Simulation summary

| Compound | Symmetry | Theory | Result |
|---|---|---|---|
| strontium zinc fluoride SrZn2F6 | C2/m | r2SCAN+SOC | magnitude of the valence-band spin splitting 0.00 meV; spin-splitting coefficient αVB 0.00 eV Å; conduction-electron spin splitting 0.00 meV; spin-splitting coefficient α for conduction electrons 0.00 eV Å |
| Ac2In(SH)S4 | Cmc21 | r2SCAN+SOC | magnitude of the valence-band spin splitting 2 meV; spin-splitting coefficient αVB 0.07 eV Å; conduction-electron spin splitting 1 meV; spin-splitting coefficient α for conduction electrons 0.09 eV Å |
| C10H6Cu2N4 | C2/c | r2SCAN+SOC | magnitude of the valence-band spin splitting 0.00 meV; spin-splitting coefficient αVB 0.00 eV Å; conduction-electron spin splitting 0.00 meV; spin-splitting coefficient α for conduction electrons 0.00 eV Å |
| CH6BeCl3P | Pc | r2SCAN+SOC | magnitude of the valence-band spin splitting 1 meV; conduction-electron spin splitting 0.00 meV |
| C16H12N8PdPtS4 | C2/m | r2SCAN+SOC | magnitude of the valence-band spin splitting 0.00 meV; spin-splitting coefficient αVB 0.00 eV Å; conduction-electron spin splitting 0.00 meV; spin-splitting coefficient α for conduction electrons 0.00 eV Å |
| AgSeH | Ama2 | r2SCAN+SOC | magnitude of the valence-band spin splitting 0.00 meV; spin-splitting coefficient αVB 0.10 eV Å; conduction-electron spin splitting 0.00 meV; spin-splitting coefficient α for conduction electrons 0.10 eV Å |
| C12H12N4O3 | P-1 | r2SCAN+SOC | magnitude of the valence-band spin splitting 0.00 meV; spin-splitting coefficient αVB 0.00 eV Å; conduction-electron spin splitting 0.00 meV; spin-splitting coefficient α for conduction electrons 0.00 eV Å |
| Ba2HfS4 | Pnma | r2SCAN+SOC | magnitude of the valence-band spin splitting 0.00 meV; spin-splitting coefficient αVB 0.00 eV Å; conduction-electron spin splitting 0.00 meV; spin-splitting coefficient α for conduction electrons 0.00 eV Å |